Computed values

hydroxylated monoclinic HfO2(-111) surface (2.3 terminal OH/nm², 2.3 bridging OH/nm²), surface Hf atom (bonded to 6 O, and to O of the adsorbate; 1.6 Å below the adsorbate-free surface's top heavy atom) beside the adsorbed product of the step O-H* + O-AlMe(OiPr)* → (O)2Al(OiPr)* + CH4 (earlier: AlMe2(OiPr) monomer binds at O-H and loses Me as CH4), adsorbate coverage of 0.76 per nm² by r2SCAN ΔSCF on r2SCAN+rVV10 geometries (remark: its lab check passed, but had no case like this; the product may have lower forms; less sure for a transition metal in a compound) => core-level Hf 4f7/2 binding-energy shift (relative to the substrate's own line) 0.25 eV, initial-state part of the Hf 4f7/2 shift (relative to the substrate's own line) 0.20 eV, final-state (screening) part of the Hf 4f7/2 shift (relative to the substrate's own line) 0.05 eV